The reaction Al* + F* + SiCl4(g) → AlCl* + SiFCl3(g) at a top Al atom (originally bonded to 5 F) on amorphous AlF3 (1.39 nm² surface cell) was studied in rev-vdW-DF2//r²SCAN+rVV10 (remark: not checked against measurements; one site of one small amorphous model), where its ΔE of ligand uptake equals -0.16 eV.